## TiHfAsSb (P3m1), ordering with P3m1 symmetry, 38% of pairs unlike
optB88-vdW results
remark: doubtful: it includes the strain energy of another functional's geometry
formation energy from the elements: -0.74 eV per atom

## Zr<sub>6</sub>GeSb<sub>2</sub> (P-62c)
AM05 results
remark: doubtful: it includes the strain energy of another functional's geometry
formation energy from the elements: -0.68 eV per atom

## VFe3 (Pm-3m)
DFT (LDA) results
remark: doubtful: it includes the strain energy of another functional's geometry
formation energy from the elements: 0.01 eV per atom

## C<sub>11</sub>H<sub>12</sub>FIN<sub>4</sub>O<sub>3</sub> (P1)
r²SCAN+D3(BJ) results
formation energy from the elements: -0.30 eV per atom

## SiSeS (Pbcm), Pbcm order with 33% unlike pairs
MACE-MPA-0 (machine-learned potential) results
remark: doubtful: it includes the strain energy of another functional's geometry
formation energy from the elements: -0.55 eV per atom

## ScBr2I (P63/mmc)
DFT (r2SCAN) results
formation energy from the elements: -1.41 eV per atom

## GaAgSO (P1), ordering with P1 symmetry, 60% of pairs unlike
DFT-PBEsol results
remark: doubtful: a label or description may not fit the structure that was computed
formation energy from the elements: -0.85 eV per atom

## AlMn<sub>3</sub>Nb<sub>2</sub> (Cmmm)
PET-OMat-S (machine-learned potential) results
formation energy from the elements: -0.19 eV per atom

## URhSn₅ (P4/mmm)
hybrid DFT (HSE06) results
remark: doubtful: it includes the strain energy of another functional's geometry
formation energy from the elements: -0.35 eV per atom

## Au<sub>3</sub>CuNi<sub>2</sub>Pt<sub>6</sub>Co<sub>4</sub> (P1)
DFT (LDA) results
remark: doubtful: it includes the strain energy of another functional's geometry
formation energy from the elements: 0.06 eV per atom

## Al<sub>2</sub>ScBaO<sub>6</sub> (R-3)
OFR2 results
formation energy from the elements: -2.90 eV per atom

## Bi<sub>2</sub>NiCu<sub>2</sub>Ag<sub>3</sub> (R3m)
DFT (LDA) results
formation energy from the elements: 0.26 eV per atom

## Al<sub>4</sub>CuNi<sub>3</sub> (P2/m)
MACE-MPA-0 (machine-learned potential) results
formation energy from the elements: -0.48 eV per atom

## MoW<sub>4</sub>TaN<sub>6</sub> (P-6m2)
MACE-MPA-0 (machine-learned potential) results
formation energy from the elements: -0.41 eV per atom

## TaZr<sub>5</sub> (P-62m)
RPA@r²SCAN results
formation energy from the elements: 0.11 eV per atom

## Cu<sub>3</sub>Mo (Pm-3n)
mBEEF results
remark: doubtful: it includes the strain energy of another functional's geometry
formation energy from the elements: 0.52 eV per atom